Simulation summary

Within r2SCAN+rVV10 shifted to the HSE06 gap, CsMgAsS3 [P21/m] is found to have a n(0) of 2.49, an ε_inf of 6.22, a real refractive index (589 nm) of 2.80, a Δn (long-wavelength limit) of 0.509, a Δn at 589 nm of 0.825 and a photon energy at which the direct absorption coefficient reaches 1 μm⁻¹ of 2.46 eV. Within r2SCAN+SOC, C6H5IO [P21/c] is found to have a r²SCAN bandgap including SOC of 2.46 eV.